First-principles data

[HSE] rutile TiO2, Ni-for-Ti substitution (Ni_Ti), net spin moment: 0 μB for charge 0, 1 μB for charge -1 (remark: the same atoms are lower as another defect; the spin is unsure; a lower electronic state was found; depends on the cell's size; such barriers missed their lab check, and real ones can be far lower): electron capture barrier from Marcus theory (initial charge state 0) = 0.88 eV